Simulation summary

compound & symmetry & case & functional & remark & specific surface energy [J/m²] \\
\hline
BiC$_{2}$GaZr$_{3}$ (0001) & P3m1 & - & DFT (r2SCAN) & - & 0.40 \\
NiTh (010) & Cmcm & - & DFT (r2SCAN) & - & 1.00 \\
HfGeO4 & P21/c & (011) surface & DFT (r2SCAN) & perhaps lowered by a distortion & 0.79 \\
C$_{4}$SbTh$_{3}$ (112) & I-42m & - & r²SCAN+rVV10 & - & 0.81 \\
O$_{3}$SbSc (01-12) & R3m & - & DFT (r2SCAN) & - & 0.97 \\
Al$_{7}$Rh$_{5}$Sc (010) & Imm2 & - & DFT-PBEsol & - & 1.70 \\
CsNbO$_{6}$Te (112) & Imma & - & DFT (r2SCAN) & - & 1.07 \\
BeO$_{4}$V$_{2}$ (100) & P2$_{1}$/c & - & r²SCAN+U & may be polar & 1.70 \\
MoZn$_{12}$ (100) & Im-3 & - & DFT (r2SCAN) & - & 0.97 \\
Ge$_{3}$ScTa$_{4}$ (112) & I4/mcm & - & DFT (r2SCAN) & - & 1.87 \\
Ba$_{2}$PbPd (001) & P2$_{1}$/m & - & DFT-PBEsol & - & 0.35 \\
GaNb3O9 & Pmc21 & (110) surface & DFT (r2SCAN) & - & 0.89 \\